At the r2SCAN+rVV10 level, a free-standing (001) film of 8 cation layers cut from polar orthorhombic (Pca21) Hf0.5Zr0.5O2 (polar axis c, Hf and Zr in alternate planes, with 2 H2O taken up on each face per 26 Å² cell, faces named by its polarization as cut) (remark: not checked against measurements; the film left that phase as it relaxed, and what it became depends on the search) shows an excess stress per face along the cell's 5.04 Å edge (positive if tensile) of -8.97 N/m, an excess stress per face perpendicular to the cell's 5.04 Å edge (positive if tensile) of -9.12 N/m and a magnitude of the shear excess stress per face along the cell's 5.04 Å edge of 0.00 N/m.
At the r2SCAN+rVV10 level, a freestanding (001)-oriented tetragonal HfO$_2$ (P42/nmc) thin film with a thickness of 6 cation layers (hkl in the 3.6 × 3.6 × 5.2 Å cell setting, 1 HF/25 Å² adsorbed on each face) (remark: not checked against measurements; the film left that phase as it relaxed, and what it became depends on the search) shows an excess stress per face along the cell's 5.04 Å edge (positive if tensile) of -4.15 N/m, an excess stress per face perpendicular to the cell's 5.04 Å edge (positive if tensile) of -5.73 N/m and a magnitude of the shear excess stress per face along the cell's 5.04 Å edge of 1.79 N/m.